trigonal ordered CaAuP₀.₅Sb₀.₅ [#156], neutral Ca vacancy (site 1 of 2), cell size N_atoms = 24; PBEsol (remark: doubtful); electronic density of states near the Fermi level (within about 0.4 eV): 0.256 states/eV per atom
BaMgZn2Ga2 [P-3m1], Li substituting for Zn, 1 in 18; r²SCAN; electronic density of states near the Fermi level (within about 0.4 eV): 0.418 states/eV per atom